{"compound": "incoming H atom adsorbed on Ru(0001) with 9.8 NH per nm² already on the surface", "system": "surface cell area 1.02 nm²", "method": "r²SCAN+rVV10//rev-vdW-DF2", "remark": "the same calculation in rev-vdW-DF2 missed its lab check on clean surfaces", "ΔEf (vs. H2(g)) [eV]": -0.30, "coverage-induced change in adsorption energy from the clean surface (positive if weaker) [eV]": 0.43}
{"compound": "Si-terminated MoSi2(10-11) slab (hexagonal bulk structure) with CHCHCHC adsorbed", "method": "optB88-vdW//rev-vdW-DF2", "remark": "the same calculation in rev-vdW-DF2 missed its lab check", "E_form using CH4 gas and H2 gas as references [eV]": 4.36}
{"compound": "+2 charge state of the peroxide created when holes self-trap in amorphous 2:1:1 In-Ga-Zn oxide", "system": "on atoms within a few Å of an O site at the VBM, initially bonded to Ga (1.88 Å), Zn (1.88 Å) and Zn (1.91 Å), EF at the CBM, relative to the pristine film", "method": "HSE06 hybrid DFT", "remark": "a learned potential made the glass; not checked against measurements, and a related check on crystals missed; one site in one model", "formation energy of the defect in the +2 charge state [eV]": 3.16}
{"compound": "near-interfacial V_O in an amorphous Al2O3/InGa3Zn2O8 bilayer, both layers amorphous", "system": "distance to interface 1 = 2.6 Å, in a-InGa3Zn2O8, neighbors 1 × Ga, 2 × Zn, EF − E_VBM(a-InGa3Zn2O8) = 0, μ from the O2 molecule", "method": "HISS", "remark": "one site in one model; includes a wider rearrangement of the stack; not converged with the cell's size; a lower structure may be missing; not checked against measurements", "formation energy, charge state +2 [eV]": -2.62}
{"compound": "fluorine interstitial in melt-quenched amorphous InGaZnO4 (3 K/ps)", "system": "fluoride site at q = -1, bond lengths F–Ga 1.99 Å and F–In 2.19 Å, EF at the CBM, referenced to ½F2", "method": "HSE06 hybrid DFT", "remark": "a learned potential made the glass; not checked against measurements; one site in one model", "formation energy of the defect in the -1 charge state [eV]": -3.52}
{"compound": "cyclic surface species [C(CH2CH3)CH2CH2CHCH] on the Si termination of NiSi2(111)", "method": "RPBE//rev-vdW-DF2", "remark": "the same calculation in rev-vdW-DF2 missed its lab check", "E_form using CH4 gas and H2 gas as references [eV]": 7.07}
{"compound": "F dopant at the O site of amorphous In-Ga-O with cation ratio In:Ga = 3:1", "system": "O position with first-shell In at 2.06, 2.07, 2.10 Å in the undefected host, EF at the CB minimum, (1/2)F2 and (1/2)O2 as energy references", "method": "DD-PBE0", "remark": "a learned potential made the glass; not checked against measurements; one site in one model", "formation energy of the defect in the +1 charge state [eV]": -1.20, "formation energy of the defect in the -1 charge state [eV]": 0.29}
{"compound": "CH3N(C)CH2 on Ir(111)", "method": "r²SCAN+rVV10//rev-vdW-DF2", "remark": "the same calculation in rev-vdW-DF2 missed its lab check", "E_form (ref. CH4(g), NH3(g), H2(g)) [eV]": 2.79}
{"compound": "Co(CO)2 adsorbed on Co/Si-terminated CoSi(100) precovered with 8.5 SiCl per nm²", "system": "1.17 nm² cell", "method": "rev-vdW-DF2", "remark": "this method missed its lab check on clean surfaces; the layer rearranges into a higher form than its reference, and a lower one may exist; the search may have missed a lower arrangement of the layer", "energy of formation from Co(s), CH4(g), H2O(g) and H2(g) [eV]": 3.39, "coverage-induced change in adsorption energy from the clean surface (positive if weaker) [eV]": 1.12}
{"compound": "AlH(CH3)2F adsorbed on Al-terminated Al3Ti(110)", "method": "RPBE//rev-vdW-DF2", "remark": "the same calculation in rev-vdW-DF2 missed its lab check", "energy of formation from Al(s), CH4(g), HF(g) and H2(g) [eV]": -0.76}
{"compound": "CH3N(C)CH2C adsorbed on Ni(111)", "method": "optB88-vdW//rev-vdW-DF2", "remark": "the same calculation in rev-vdW-DF2 missed its lab check", "E_form (ref. CH4(g), NH3(g), H2(g)) [eV]": 4.26}
{"compound": "water molecule taken up intact or as two OH groups by an amorphous oxide of indium, gallium and zinc in the atomic ratio 1:2:1", "system": "at a site beside a void where it rests at charge 0 as two hydroxyls, with O bonded to Ga at 1.83 Å, In at 2.09 Å, and O bonded to In at 2.13 Å, In at 2.28 Å, Fermi level at the conduction band minimum, against water vapour", "method": "HSE06 hybrid DFT", "remark": "a learned potential made the glass; not checked against measurements, and a related check on crystals missed; without dispersion; one site in one model", "formation energy of the defect in the 0 charge state [eV]": -0.97}
{"compound": "atomic Co adsorbed on Al/Co-terminated CoAl(110)", "method": "rev-vdW-DF2", "remark": "this method missed its lab check; the program warned about an electronic state", "formation energy relative to the Co bulk phase [eV]": 0.96}
{"compound": "BBB adsorbed on Mo(110)", "method": "optB88-vdW//rev-vdW-DF2", "remark": "the same calculation in rev-vdW-DF2 missed its lab check", "E_form using BH3 gas and H2 gas as references [eV]": -3.50}
{"compound": "water molecule taken up intact or as two OH groups by an amorphous oxide of indium, gallium and zinc in the atomic ratio 10:1:1", "system": "at a site beside a void where it rests at charge 0 as two hydroxyls, with O bonded to In at 2.18 Å, In at 2.29 Å, In at 2.45 Å, and O bonded to Zn at 2.07 Å, In at 2.29 Å, In at 2.44 Å, Fermi level at the conduction band minimum, against water vapour", "method": "HSE06 hybrid DFT", "remark": "a learned potential made the glass; not checked against measurements, and a related check on crystals missed; without dispersion; one site in one model; includes a lasting rearrangement of the glass", "formation energy of the defect in the 0 charge state [eV]": -1.21}
{"compound": "C2H5 adsorbed on Si-terminated PtSi(011) (axes b < a < c)", "method": "r²SCAN+rVV10//rev-vdW-DF2", "remark": "the same calculation in rev-vdW-DF2 missed its lab check", "E_form using CH4 gas and H2 gas as references [eV]": -0.04}
{"compound": "interstitial H near the interface of amorphous HfO2 on amorphous InGaZn4O7", "system": "5.8 Å into the amorphous InGaZn4O7 from interface 1, bonded to 1 O at charge +1, bonded to 1 In at charge -1, Fermi level at the VBM of amorphous InGaZn4O7, against H2 molecules", "method": "HISS", "remark": "one site in one model; not checked against measurements", "formation energy, charge state +1 [eV]": -3.20, "formation energy, charge state -1 [eV]": 4.30}
{"compound": "CF3C(O)2CHC(CF3)O on Rh(211)", "method": "r²SCAN+rVV10//rev-vdW-DF2", "remark": "the same calculation in rev-vdW-DF2 missed its lab check; the slab's lower magnetic state isn't used", "formation energy referenced to gas-phase H2O, CH4, HF and H2 [eV]": 9.02}
{"compound": "CH2NH2 adsorbed on Sc/Si-terminated ScSi(010) (axes c < a < b)", "method": "r²SCAN+rVV10//rev-vdW-DF2", "remark": "the same calculation in rev-vdW-DF2 missed its lab check", "E_form (ref. CH4(g), NH3(g), H2(g)) [eV]": 0.39}
{"compound": "SiFN(CH3)2* on the Ni-terminated δ-Ni2Si(100) surface (axes b < a < c)", "method": "r²SCAN+rVV10//rev-vdW-DF2", "remark": "the same calculation in rev-vdW-DF2 missed its lab check", "formation energy with respect to gaseous CH4, NH3, SiH4, HF and H2 [eV]": -1.56}
{"compound": "CH2C(CH2)O on Pt(111)", "method": "RPBE//rev-vdW-DF2", "remark": "the same calculation in rev-vdW-DF2 missed its lab check", "E_form (ref. CH4(g), H2O(g), H2(g)) [eV]": 4.18}
{"compound": "CH3CH(CH2)NC(CH3)NC(CH2)CH2 on Cu(111)", "method": "optB88-vdW//rev-vdW-DF2", "remark": "the same calculation in rev-vdW-DF2 missed its lab check", "E_form (ref. CH4(g), NH3(g), H2(g)) [eV]": 8.22}
{"compound": "interstitial Cl in amorphous In-Ga-Zn oxide (In:Ga:Zn = 1:1:4)", "system": "at a site where it rests at charge -1 as a chloride ion, with Cl bonded to Zn at 2.31 Å, Zn at 2.71 Å, Fermi level at the conduction band minimum, against ½Cl2", "method": "HSE06 hybrid DFT", "remark": "a learned potential made the glass; not checked against measurements; one site in one model", "formation energy of the defect in the -1 charge state [eV]": -1.34}
{"compound": "SiH2N(C(CH3)(NCH3))(CH3) adsorbed at the (0001) facet of Co", "method": "rev-vdW-DF2", "remark": "this method missed its lab check", "formation energy referenced to gas-phase CH4, NH3, SiH4 and H2 [eV]": 1.81}
{"compound": "F dopant at the O site of amorphous In-Ga-O with cation ratio In:Ga = 1:2", "system": "O site originally coordinated by two Ga (1.81, 1.86 Å) and one In (2.06 Å), Fermi level at the CBM, referenced to ½F2 and ½O2", "method": "r2SCAN meta-GGA", "remark": "a learned potential made the glass; not checked against measurements; one site in one model; the ion has left its site, so it's more like an interstitial near a neutral vacancy", "formation energy of the defect in the -1 charge state [eV]": 0.64}
{"compound": "Rh(cyclo[CCHCHCHCH])(C2H4)2 adsorbed on Al/Rh-terminated RhAl(110)", "method": "rev-vdW-DF2", "remark": "this method missed its lab check", "formation energy referenced to solid Rh and gas-phase CH4 and H2 [eV]": 9.07}
{"compound": "CCCHCHCC adsorbed on the Al/Ir-terminated IrAl(110) surface", "method": "optB88-vdW//rev-vdW-DF2", "remark": "the same calculation in rev-vdW-DF2 missed its lab check", "E_form using CH4 gas and H2 gas as references [eV]": 8.56}
{"compound": "CH3CH(CH2)CH3* on Al-terminated RuAl(100)", "method": "RPBE//rev-vdW-DF2", "remark": "the same calculation in rev-vdW-DF2 missed its lab check", "E_form using CH4 gas and H2 gas as references [eV]": 2.91}
{"compound": "single Cl-for-O substitution in an amorphous oxide with cation composition In:Ga:Zn = 3:2:1", "system": "O site with Ga–O = 1.84 Å and In–O = 2.08, 2.11 Å before defect formation, EF = E_CBM, chemical potentials from ½Cl2 and ½O2", "method": "r2SCAN meta-GGA", "remark": "a learned potential made the glass; not checked against measurements; one site in one model", "formation energy of the defect in the +1 charge state [eV]": 1.66}
{"compound": "interstitial O in amorphous In-Ga oxide (In:Ga = 2:1)", "system": "at a site where it rests at charge 0 as a peroxide ion, with O bonded to In at 2.15 Å, In at 2.15 Å, and O bonded to Ga at 1.93 Å, In at 2.30 Å, Fermi level at the conduction band minimum, against ½O2", "method": "r2SCAN meta-GGA", "remark": "a learned potential made the glass; not checked against measurements, and a related check on crystals missed; a single hole may be bound too weakly; one site in one model", "formation energy of the defect in the -1 charge state [eV]": 0.95}
{"compound": "F on O's site in amorphous In-Ga-Zn oxide (In:Ga:Zn = 4:1:1)", "system": "at an O site originally bonded to In at 2.05 Å, In at 2.18 Å, In at 2.26 Å, In at 2.46 Å, Fermi level at the conduction band minimum, against ½F2 and ½O2", "method": "HSE06 (relaxed in HSE06)", "remark": "a learned potential made the glass; not checked against measurements; one site in one model", "formation energy of the defect in the +1 charge state [eV]": -1.61, "formation energy of the defect in the -1 charge state [eV]": 0.65}
{"compound": "BO adsorbed on the Ni/Si-terminated NiSi(111) surface", "method": "optB88-vdW//rev-vdW-DF2", "remark": "the same calculation in rev-vdW-DF2 missed its lab check", "E_form (ref. BH3(g), H2O(g), H2(g)) [eV]": -2.15}